compound & space group & case & method & result \\
\hline
hexagonal La5Sn3Cl & P6_3/mcm, no. 193 & Br atom occupying a Cl lattice site (BrCl), 1 out of 4 & vdW-DF3-opt1 & D(E) averaged from about 0.4 eV below to about 0.4 eV above E_F 0.823 states/eV per atom \\
orthorhombic ScInGaAl2N5 & C222_1, no. 20 & - & DFT-r2SCAN & formation energy -1.15 eV atom⁻¹ \\